First-principles data

Experimentally, AgTlTe (Pnma) has a formation enthalpy of -62.8 kJ/mol (298 K, EMF).
Task: estimate the DFT-PBEsol result for AgTlTe [Cmcm].
Answer: E_f -0.2 eV/atom

Q: What does r2SCAN+D3(BJ) give for ordered Sn₀.₇₅Ge₀.₂₅O₂ [Immm, No. 71] (remark: doubtful: it includes the strain energy of another functional's geometry)?
A: The E_f is -1.9 eV/atom.

Q: What does DFT (LDA) give for ordered Cs₀.₅Rb₀.₅LaO₂ [P6̄m2, No. 187] (remark: doubtful: it includes the strain energy of another functional's geometry)?
A: The E_f is -2.8 eV/atom.

Q: What does r2SCAN+SOC give for In₂AlNAs₂ [I4̄m2, No. 119]?
A: The E_f is -0.2 eV/atom.

Q: What does RPA@r2SCAN give for BaPtTeO₆ [P312, No. 149]?
A: The E_f is -1.5 eV/atom.

Task: estimate the SCAN+rVV10 result for SbRhF₆ [R3̄, No. 148].
Answer: E_f -2.1 eV/atom

Q: What does DFT-PBEsol give for W3VC4 [Pmm2]?
A: The E_f is -0.2 eV/atom.

Q: What does DFT-PBEsol give for hafnium lead carbide MAX phase?
A: The E_f is -0.7 eV/atom.